Computed values

Compound  System  Theory  Remark  log₁₀ of the forward rate constant k_f (s⁻¹) at 200 °C  log₁₀ of the forward rate constant k_f (s⁻¹) at 300 °C  log₁₀ of the forward rate constant k_f (s⁻¹) at 400 °C
Ru(cyclo[CH2CHCHCHCHCH])* ⟶ Ru* + cyclo[CH2CHCHCHCHCH]* over ruthenium(10-15) with a preadsorbed O density of 11.8 nm⁻²  cell cross-section 1.35 nm^2  harmonic transition-state theory on RPBE//rev-vdW-DF2  the layer rearranges into a higher form than its reference, and a lower one may exist; the barrier may be too high, as the path starts above the reactants' lowest state; the search may have missed a lower arrangement of the layer; a lower path may have been missed; only an estimate, as no saddle converged  -2.3  0.3  2.2